HISS predicts that the (101) surface of Sc4Rh5In in P4/mmm (12.6 Å film) (remark: doubtful: it includes the strain energy of another functional's geometry) has a surface energy σ of 2.28 J/m2.
MACE-MPA-0 (machine-learned potential) gives an InNbTi2(110) slab in P4/mmm (7.1 Å slab) a surface energy σ of 1.58 J/m2.
r²SCAN+rVV10 gives a BiSn2AgNi3(010) slab in Cm (10.4 Å slab) (remark: doubtful: it includes the strain energy of another functional's geometry) a surface energy σ of 1.18 J/m2.
mBEEF gives a Ge5Si4C(11-20) slab in R3m (7.6 Å slab) (remark: doubtful: it includes the strain energy of another functional's geometry) a surface energy σ of 1.01 J/m2.
r²SCAN gives an InZnPd2(110) slab in Fm-3m (4.4 Å slab) a surface energy σ of 1.06 J/m2.
WC gives a Ni2ZrSi2(100) slab in P4/nmm (7.6 Å slab) (remark: doubtful: it includes the strain energy of another functional's geometry) a surface energy σ of 2.13 J/m2.
rev-vdW-DF2 predicts that a NbTa2TiC4(100) slab in I-4m2 (8.8 Å slab) (remark: doubtful: it includes the strain energy of another functional's geometry) has a surface energy σ of 1.96 J/m2.
r²SCAN gives a Ga2Au2Sb(0001) slab in P63/mmc (19.2 Å slab) a surface energy σ of 0.64 J/m2.
rVV10 gives a Mg2BaGe2(100) slab in I4/mmm (9.2 Å slab) a surface energy σ of 0.88 J/m2.
GGA-PBEsol predicts that a Cr5V(100) slab in Cmmm (12.0 Å slab) has a surface energy σ of 3.51 J/m2.
GGA-PBEsol gives an In3RuY3Ge2(10-10) slab in P-62m (18.8 Å slab) a surface energy σ of 1.22 J/m2.
vdW-DF3-opt2 gives a beta-MoB(100) slab (4.7 Å slab) (remark: doubtful: it includes the strain energy of another functional's geometry) a surface energy σ of 4.05 J/m2.